Crystal, Symmetry, Case, Method, Remark, E_vac − E_CBM [eV], measured
wolframite-type TaScO₄ (001) surface, "P2/c, No. 13", 10.1 Å thick, HSE03, -, 3.00, -
SiGe, P-3m1, "(11-20) surface, 9.9 Å film, hydrogen-capped", HSEsol, -, 3.30, -
tetragonal HfO₂ (100) surface, "P4₂/nmc, No. 137", 8.9 Å thick, DFT-PBEsol, -, 1.85, HfO2 (phase not stated): electron affinity = 2.5 eV
monoclinic Al₃InN₄ (010) surface, "Cm, No. 8", 4.8 Å thick, DFT (LDA), -, 4.40, -
trigonal Ga₂SeS, "P3m1, No. 156", "two-dimensional crystal, 1 layer thick", DFT-r2SCAN, doubtful, 3.72, -
orthorhombic In₂Sc₂YN₅ (010) surface, "Immm, No. 71", 9.3 Å thick, DFT-PBEsol, -, 2.55, -
α-cristobalite-like CO₂ (100) surface, -, 6.1 Å thick, DFT-PBEsol, -, 4.45, -
monoclinic HgCd₃Te₄ (010) surface, "Cm, No. 8", 6.9 Å thick, DFT (LDA), -, 3.71, -
monoclinic AlGa₂In₂P₅ (010) surface, "Cm, No. 8", 4.0 Å thick, HSE06@PBE, -, 3.40, -
monoclinic SnCdO₃ (001) surface, "C2/m, No. 12", 7.0 Å thick, LAK, -, 6.26, -
rhombohedral MgGaAlO₄ (112̄0) surface, "R3m, No. 160", 7.9 Å thick, HSEsol, -, 3.06, -
rhombohedral NbTaLi₂O₆ (112̄0) surface, "R3̄, No. 148", 5.2 Å thick, DFT-PBE, -, 3.66, -